Computed values

BiCu3O4 (bismuth copper oxide) [Ibam]; r2SCAN+rVV10; density 7.17 g/cm³; energy above competing phases 176 meV/atom; cohesive energy 4.05 eV/atom
AlSi3N5 [P21/m]; r²SCAN; density 3.12 g/cm³; energy above competing phases 70 meV/atom; cohesive energy 5.91 eV/atom
Pt2Au2IrO5 (platinum gold iridium oxide) [Pmn21]; r²SCAN; density 13.97 g/cm³; energy above competing phases 79 meV/atom; cohesive energy 4.45 eV/atom; states at Fermi level 0.34 per eV per atom
Mn4Cu2Ga2N [I4/mmm]; r²SCAN; density 7.17 g/cm³; cohesive energy 3.75 eV/atom; states at Fermi level 0.443 per eV per atom
YC (yttrium carbide) [P-6m2]; r2SCAN+rVV10; density 5.15 g/cm³; energy above competing phases 299 meV/atom; cohesive energy 6.20 eV/atom; states at Fermi level 0.50 per eV per atom
GaGe2Sb [R3m]; r²SCAN; density 5.40 g/cm³; energy above competing phases 61 meV/atom; cohesive energy 3.34 eV/atom; states at Fermi level 0.02 per eV per atom
CuMgNiCoSe4 [R3m]; r2SCAN+rVV10; density 6.13 g/cm³; energy above competing phases 107 meV/atom; cohesive energy 3.85 eV/atom; states at Fermi level 0.42 per eV per atom
W2MnB2 (tungsten manganese boride) [P4/mbm]; r²SCAN; density 13.91 g/cm³; energy above competing phases -56 meV/atom; cohesive energy 6.74 eV/atom; states at Fermi level 0.33 per eV per atom
SiP2ON4 [P21], spin-unpolarized; r2SCAN+rVV10; density 2.98 g/cm³; cohesive energy 5.19 eV/atom
TaMo4C (tantalum molybdenum carbide) [P4/nmm]; r²SCAN; density 11.25 g/cm³; energy above competing phases -8 meV/atom; cohesive energy 6.59 eV/atom; states at Fermi level 0.38 per eV per atom
MnCrO3 [P-1]; r2SCAN+U; density 5.14 g/cm³
Pt2TeSe4 [P-1], spin-unpolarized; r2SCAN+rVV10; density 8.16 g/cm³; cohesive energy 4.00 eV/atom
Ga2NbO5 (gallium niobium oxide) [P-1]; HSE; density 5.60 g/cm³
HfRu2Te6 (hafnium ruthenium telluride) [Pnnm]; r2SCAN+rVV10; density 8.42 g/cm³; energy above competing phases 153 meV/atom; cohesive energy 4.35 eV/atom; states at Fermi level 0.20 per eV per atom
GaMo3O6 (gallium molybdenum oxide) [P-1]; r²SCAN; density 6.00 g/cm³; energy above competing phases 148 meV/atom; cohesive energy 5.48 eV/atom
Mn2VO4 [I41/amd]; r2SCAN+U; density 4.72 g/cm³
Cm6NiSi2 [P-62m]; r²SCAN; density 11.72 g/cm³; energy above competing phases 60 meV/atom; cohesive energy 4.48 eV/atom; states at Fermi level 0.88 per eV per atom
Au2VSb (gold vanadium antimonide) [I4/mmm]; r2SCAN+rVV10; density 12.78 g/cm³; energy above competing phases 171 meV/atom; cohesive energy 3.81 eV/atom; states at Fermi level 0.73 per eV per atom
Sn2NbSiS6 [P-1]; r2SCAN+rVV10; density 3.75 g/cm³; energy above competing phases 49 meV/atom; cohesive energy 4.47 eV/atom
Al5BiP4 (aluminum bismuth phosphide) [I-4]; r2SCAN+rVV10; density 3.49 g/cm³; energy above competing phases 51 meV/atom; cohesive energy 4.08 eV/atom
Al3OF7 [C2]; r²SCAN; density 3.62 g/cm³; energy above competing phases 73 meV/atom; cohesive energy 5.51 eV/atom
Mo2S5 (molybdenum sulfide) [Cmcm]; r2SCAN+rVV10; density 4.01 g/cm³; energy above competing phases 158 meV/atom; cohesive energy 4.60 eV/atom; states at Fermi level 0.16 per eV per atom
Zr3BN5 [P-62m]; r²SCAN; density 5.61 g/cm³; energy above competing phases 286 meV/atom; cohesive energy 6.67 eV/atom; states at Fermi level 0.21 per eV per atom
ScZr2Nb2Sn2Si [Ima2]; r²SCAN; density 7.09 g/cm³; cohesive energy 5.52 eV/atom; states at Fermi level 0.721 per eV per atom